First-principles data

formula	symmetry	system	functional	remark	result
amorphous In-Zn-O with In:Zn = 1:1	-	O atom (neighbours Zn at 1.97 Å (which has 4 O), In at 2.07 Å (6 O), Zn at 2.08 Å (4 O), In at 2.31 Å (6 O)), pristine structure from quench run 5, 1 eV line broadening, absolute energy scale set by the measured peak of ZnO	LAK with a full core hole on r2SCAN geometries	such values missed their lab check; a learned potential made the glass	photon energy at which the O K-edge absorption cross section first reaches 0.25 Mb 531.64 eV; absorption-weighted mean photon energy ⟨E⟩ at the O K edge from 528 to 548 eV 538.04 eV; O K-edge NEXAFS peak position (1st of 2) 534.4 eV; E_peak (O K-edge XAS, 2nd of 2 peaks) 536.9 eV
amorphous In2O3	-	O atom (bonded to 4 In; 3.40 Å from the defect) at an O vacancy with one H 2.8 Å away (charge -1; as H on metal; the missing O was bonded to 4 In; the metals nearest to the vacant site are In at 1.8 Å, In at 2.1 Å, In at 2.1 Å, In at 2.6 Å and In at 3.7 Å)	LAK on r2SCAN geometries	such values missed their lab check; a learned potential made the glass; it may ionize in a larger cell; metals trap two of the electrons, and in HSE06 such forms are almost never as stable as charge +1; the sign means little, as η is near 1	¹⁷O quadrupolar coupling constant C_Q -1.78 MHz
α-cristobalite SiO₂(101) surface with 4.9 single silanol groups per nm²	-	V atom (in ClHO2V; bonded to 2 O and Cl, and to O of the surface) of the adsorbed product of the step O-VOCl2* + H2O → O-VOCl(OH)* + HCl (earlier: VOCl3 binds at O-H and loses Cl as HCl), adsorbed at a surface density of 0.61 × 10¹⁴ per cm²	r2SCAN ΔSCF on r2SCAN+rVV10 geometries	not checked against measurements; the product may have lower forms; less sure, as electrons probably drifted into a level that the hole pulls down; less sure for a transition metal in a compound	V 2p3/2 binding energy shift vs. gaseous VOCl₃ (reference V bonded to O and 3 Cl) -0.94 eV; final-state effect on the V 2p3/2 BE shift, referenced to V bonded to O and 3 Cl in the gas-phase VOCl₃ molecule -0.54 eV
reaction Ru(acac)2(CO)₂* → Ru(acac)(CO)₂* + acac* on Ru(0001) precovered with 5.0 O per nm²	-	1.59 nm² cell, acac: acetylacetonate	harmonic transition-state theory on r2SCAN+rVV10//rev-vdW-DF2	the same calculation in rev-vdW-DF2 missed its lab check on clean surfaces' barriers; a lower path may have been missed; any barrier to entering the layer is left out; DFT didn't follow the whole path; may be too fast, as any rise to the separated fragments isn't counted	log10 of the reactive sticking coefficient at 300 °C, neglecting site blocking by the layer 0.0
a-In–Ga–Zn–O with cation ratio In:Ga:Zn = 1:4:1	-	O atom (bonded to 3 Ga; 2.77 Å from the defect) at an O vacancy holding one H (charge -1; as H on metal; the missing O was bonded to 2 Ga and 1 Zn; nearest metals Zn at 1.6 Å, Ga at 1.7 Å, Ga at 1.9 Å, Ga at 3.2 Å and Ga at 3.2 Å)	r2SCAN	such values missed their lab check; a learned potential made the glass; metals trap two of the electrons, and in HSE06 such forms are almost never as stable as charge +1	¹⁷O quadrupolar coupling constant C_Q 6.07 MHz; η (EFG) 0.06
a bilayer of WSSe (Se-W-S from the bottom) on WSSe (S-W-Se from the bottom) in AbA AbA stacking	-	under a vertical pressure of 1 GPa, sites lettered from the bottom, anions in capitals	LDA	not checked against measurements	enthalpy relative to AbA BcB stacking 96.78 meV per unit cell; interlayer spacing d (between the facing atomic planes) 3.651 angstrom
diffusion of the pair of substitutional Mg and a vacancy on Cu sites along the (211) twin boundary in θ-CuAl2	-	-	RPBE	not checked against measurements; the defect's lowest form includes an antisite, and might come apart	segregation energy relative to the same defect in bulk CuAl₂ (negative = favourable) -0.83 eV
cubic Y2O3	Ia-3	Bi on Y's site, charge +1, spin 1/2, on the Y site with 6 O at a mean 2.28 Å, about S6 symmetry, nucleus: Bi with 6 O at 2.25 to 2.26 Å, part of the defect and with the most spin	PBEsol on HSE06 geometries	this charge is never the stable one	net spin within the atom's Voronoi cell 0.169 electrons
the reaction MoO2(acac)2(g) + Al(CH3)3(g) → Mo(s) + Al(acac)(CH3)2(g) + 1/2 CH3C(O)CHCCH2(g) + 7/2 HCHO(g)	-	acac: acetylacetonate	rev-vdW-DF2	this method missed its lab check, putting depositions too far uphill	electronic contribution to the reaction energy 4.21 eV; free energy change of the reaction at 200 °C, 1 bar of each gas 1.68 eV; free energy change of the reaction at 300 °C, 1 bar of each gas 1.22 eV; free energy change of the reaction at 400 °C, 1 bar of each gas 0.76 eV
Si(111) terminated with one F per outermost Si atom	-	etch step (*Si)3SiF + Br(g) → (*Si)2SiBrF + *Si• (Br• breaking the Si-Si back bond), A = 1.15 nm² per surface cell	r2SCAN+rVV10	not checked against measurements; its electronic state is in doubt; without the halogen atom's spin-orbit coupling	energy of reaction, separated reactants to product -1.16 eV
extra O atom at an interstitial site near the amorphous ZrO₂/amorphous Al₂O₃ interface	-	d = 4.3 Å into a-ZrO₂ (interface 1), coordination 1 O + 2 Zr for charge +2 and 3 Zr for charge -2	r2SCAN	one site in one model; the glass itself may hold the carrier; includes a wider rearrangement of the stack; the defect moves or rebonds away from this site; its depth differs with its charge; the same calculation in HSE06 missed its lab check	trap energy ET − EV for the +2/0 transition, with respect to the a-ZrO₂ valence band 0.25 eV
CH₃CH₂I(a) → CH₂CH₂I(a) + H(a) on the Ir(111) surface with a preadsorbed fluorine density of 11.6 atoms/nm²	-	lateral cell area: 1.03 nm²	rev-vdW-DF2	this method missed its lab check on clean surfaces' barriers	activation energy from the adsorbed reactant 0.97 eV; reverse activation energy relative to the separately adsorbed products 0.98 eV; change in transition-state energy from the clean surface, with both energies relative to the gas -0.46 eV